Computed values

We ran HSE on BaCaIrAgN (Imma) (-1% biaxial strain in the (001) plane) and found that its min. optical phonon freq. at Γ (imag. as negative) is 14.25 cm⁻¹.
When CuAgCoBr4 (I-4) (+3% uniaxial strain along [110], other dimensions held) is calculated with GGA-PBEsol, the min. optical phonon freq. at Γ (imag. as negative) is 35.24 cm⁻¹.
We ran HSE on MnRh2Al3 (P4/mmm) (+2% biaxial strain in the (110) plane) and found that its min. optical phonon freq. at Γ (imag. as negative) is 97.14 cm⁻¹.
When BaSi2 (P4332) (+2.4% biaxial strain in the (001) plane) is calculated with PBEsol+D3(BJ)-ATM+SOC, the min. optical phonon freq. at Γ (imag. as negative) is 56.29 cm⁻¹.
When LaMgNi2Ga2 (P-3m1) (at 3 GPa) is calculated with HSE, the min. optical phonon freq. at Γ (imag. as negative) is 100.6 cm⁻¹.
We ran GGA-PBEsol on Sr3Sc2Cu2O5Te2 (I4/mmm) and found that its min. optical phonon freq. at Γ (imag. as negative) is -49.36 cm⁻¹, its mean electronic dielectric constant ε_∞ is 6.698 and its directionally averaged long-wavelength refractive index is 2.588.
We ran GGA-PBEsol on Mg2SeTe (R-3m) (at 2 GPa) and found that its min. optical phonon freq. at Γ (imag. as negative) is 87.34 cm⁻¹.
We ran GGA-PBEsol on InPtAl5 (P4/mmm) and found that its min. optical phonon freq. at Γ (imag. as negative) is 50.53 cm⁻¹.
When CeNI (P4/nmm) is calculated with r2SCAN+D3(BJ), the min. optical phonon freq. at Γ (imag. as negative) is 59.04 cm⁻¹.
When Ga2In3N5 (R3m) is calculated with GGA-PBEsol, the min. optical phonon freq. at Γ (imag. as negative) is 55.10 cm⁻¹.
When Cu2HfS3 (P21/m) is calculated with PET-OMat-S (machine-learned potential), the min. optical phonon freq. at Γ (imag. as negative) is 35.72 cm⁻¹.
When GaBAs2 (P-4m2) (at 9 GPa) is calculated with r²SCAN, the min. optical phonon freq. at Γ (imag. as negative) is 109.7 cm⁻¹ and the lattice thermal conductivity κ_⊥ (normal to c) at room temperature is 79.24 W/(m K).
We ran r2SCAN+rVV10 on WNbS2Se2 (R3m) and found that its min. optical phonon freq. at Γ (imag. as negative) is 24.38 cm⁻¹.
When ScPd2Ag (P4/mmm) is calculated with HSE, the min. optical phonon freq. at Γ (imag. as negative) is 124.9 cm⁻¹.
When Si2MoVN4 (P3m1) is calculated with MACE-MPA-0 (machine-learned potential), the min. optical phonon freq. at Γ (imag. as negative) is -44.27 cm⁻¹.
We ran DFT-LDA on ordered Si0.25Ge0.75O2 (P-4) (+2.4% biaxial strain in the (001) plane) and found that its min. optical phonon freq. at Γ (imag. as negative) is 37.82 cm⁻¹.
We ran GGA-PBEsol on Al2CS (P-4m2) and found that its min. optical phonon freq. at Γ (imag. as negative) is 219.8 cm⁻¹, its mean electronic dielectric constant ε_∞ is 7.016 and its directionally averaged long-wavelength refractive index is 2.649.
We ran DFT-LDA on Y4Te3S4 (C2/m) and found that its min. optical phonon freq. at Γ (imag. as negative) is -36.07 cm⁻¹.
When AgF2 (P21/c) is calculated with PET-OMat-S (machine-learned potential), the min. optical phonon freq. at Γ (imag. as negative) is 58.45 cm⁻¹.
We ran GFN1-xTB (tight binding) on GeBi2Te4 (R-3m) (+0.75% uniaxial strain along [1-100]) and found that its min. optical phonon freq. at Γ (imag. as negative) is -151.0 cm⁻¹.
We ran r²SCAN on KRhF6 (R-3) (at 20 GPa) and found that its min. optical phonon freq. at Γ (imag. as negative) is -222.6 cm⁻¹.
We ran GGA-PBEsol on Ir2CuNiAl4 (C222) and found that its min. optical phonon freq. at Γ (imag. as negative) is 93.54 cm⁻¹.
We ran GGA-PBEsol on TaZrCrMo3 (R3m) (on the lattice of HfZrCrMo3) and found that its min. optical phonon freq. at Γ (imag. as negative) is 122.0 cm⁻¹.
When Cd2Hg2SeTe3 (R3m) is calculated with PET-OMAD-S (machine-learned potential), the min. optical phonon freq. at Γ (imag. as negative) is 15.41 cm⁻¹.